Computed values

Cu₂HgSiSeSTe₂ [Cm, no. 8]
functional: LDA
remark: doubtful: it includes the strain energy of another functional's geometry
energy of mixing from Cu2HgSiS2Te2 and Cu2HgSiSe2Te2 in the Fmm2 structure: 3.428 meV/atom